Computed values

compound  symmetry  case  method  remark  result
VPd6Cu5  C2/m  -  BEEF-vdW  -  average DOS within approximately ±0.4 eV of the Fermi level 0.658 states/eV per atom
CoPdGe  P-62m  -  DFT (r2SCAN)  not the ground state  average DOS within approximately ±0.4 eV of the Fermi level 0.494 states/eV per atom; DOS spin polarization near E_F -52.06 %; maximum atom-resolved spin moment 1.555 μB
In3Au2  P-3m1  -  SCAN+rVV10  -  average DOS within approximately ±0.4 eV of the Fermi level 0.333 states/eV per atom
RhYBC  P4/nmm  O_{C} center, 1/8 substitution  DFT-PBEsol  -  average DOS within approximately ±0.4 eV of the Fermi level 0.351 states/eV per atom
MgCu2Zn4  I4/mmm  -  HSEsol  -  average DOS within approximately ±0.4 eV of the Fermi level 0.256 states/eV per atom
CoFe14Si  Cmmm  neutral V_{Fe} center (site 3 of 6), 32-atom simulation cell  DFT (r2SCAN)  -  average DOS within approximately ±0.4 eV of the Fermi level 0.588 states/eV per atom; DOS spin polarization near E_F -44.08 %; total magnetization of the cell 74.73 μB; maximum atom-resolved spin moment 2.937 μB
Sn4Si2Ge5N  Amm2  pair in the far arrangement  hybrid DFT (HSE06)  -  average DOS within approximately ±0.4 eV of the Fermi level 0.090 states/eV per atom
Sn4InCu3Sr2  P-4m2  Zn_{Cu} center (5-fold site), 1/12 substitution  r2SCAN+SOC  -  average DOS within approximately ±0.4 eV of the Fermi level 0.293 states/eV per atom
rock-salt HfC  Fm-3m  Gd substituting for Hf, 1 in 16  PBEsol+U  -  average DOS within approximately ±0.4 eV of the Fermi level 0.162 states/eV per atom; DOS spin polarization near E_F -0.97 %; total magnetization of the cell 6.996 μB; maximum atom-resolved spin moment 6.855 μB
In2Zn3Ba2  C2/m  -  BEEF-vdW  -  average DOS within approximately ±0.4 eV of the Fermi level 0.734 states/eV per atom
IrPdCuGa  F-43m  neutral Pd vacancy, 32-atom cell  HISS  -  average DOS within approximately ±0.4 eV of the Fermi level 0.238 states/eV per atom
Cd2ZnCo2La4  Pm  -  DFT-PBEsol  -  average DOS within approximately ±0.4 eV of the Fermi level 0.891 states/eV per atom